[WC] potassium sodium selenide KNaSe (space group Pnma, orthorhombic), (001) surface plane, 8.8 Å film (remark: doubtful: it includes the strain energy of another functional's geometry): γ_surf = 0.31 J/m^2
[SevenNet-0 (machine-learned potential)] tetragonal CsO2 (space group I4/mmm), (100) surface, 8.9 Å film: γ_surf = 0.16 J/m^2
[MACE-MPA-0 (machine-learned potential)] intermetallic CoAgAl (space group I4mm, tetragonal), (100) surface plane, 4.4 Å film: γ_surf = 1.51 J/m^2
[DFT (PBEsol)] CuPt-ordered GaAlAs2 (space group R3m), (11-20) surface, 6.0 Å film: γ_surf = 0.80 J/m^2
[DFT (PBEsol)] TaN (space group P63/mmc), (10-10) surface, 10.0 Å film: γ_surf = 2.41 J/m^2
[DFT (PBEsol)] PbSi5C6 (space group P31m, trigonal), (10-10) surface plane, 9.6 Å film (remark: doubtful: it includes the strain energy of another functional's geometry): γ_surf = 2.54 J/m^2
[DFT-LDA] wurtzite InN (space group P63mc), (10-10) surface, 15.3 Å film (remark: doubtful: it includes the strain energy of another functional's geometry): γ_surf = 1.51 J/m^2
[r2SCAN+rVV10] KInS2 (space group R-3m), (11-20) surface, 7.9 Å film (remark: doubtful: it includes the strain energy of another functional's geometry): γ_surf = 0.40 J/m^2
[DFT (PBE)] GeSiO4 (space group Cmmm), (100) surface, 12.3 Å film: γ_surf = 0.96 J/m^2
[DFT (PBE)] ruthenium iron cobalt silicide RuFeCoSi (space group F-43m, cubic), (110) surface plane, 8.0 Å film (remark: doubtful: it includes the strain energy of another functional's geometry): γ_surf = 2.14 J/m^2
[PET-OMat-S (machine-learned potential)] WC-type niobium nitride (space group P-6m2, hexagonal), (11-20) surface plane, 7.3 Å film: γ_surf = 2.75 J/m^2
[DFT-LDA] hcp copper, (10-11) surface plane, 5.9 Å film (remark: doubtful: it includes the strain energy of another functional's geometry): γ_surf = 1.89 J/m^2; vs experimental value: Cu (Fm-3m): mean surface energy 1.72 J/m² (solid at melting point)
[PET-OMat-S (machine-learned potential)] lithium calcium magnesium silicide Li4CaMgSi2 (space group R3m, rhombohedral), (11-20) surface plane, 4.5 Å film: γ_surf = 0.60 J/m^2
[DFT (PBEsol)] vanadium nickel silicide VNiSi (space group F-43m, cubic), (110) surface plane, 7.7 Å film: γ_surf = 2.17 J/m^2
[DFT-LDA] Ni2GaAl2 (space group P3m1), (11-20) surface, 4.0 Å film: γ_surf = 1.91 J/m^2
[rev-vdW-DF2] B1 yttrium antimonide, (110) surface plane, 13.0 Å film (remark: doubtful: it includes the strain energy of another functional's geometry): γ_surf = 1.23 J/m^2